1. Ga2Ti6O (Fm-3m): PBEsol+DMFT largest lasting magnetic moment of any d shell in the paramagnetic regime 0.124 μ_B, largest equal-time local magnetic moment of any d shell 1.644 μ_B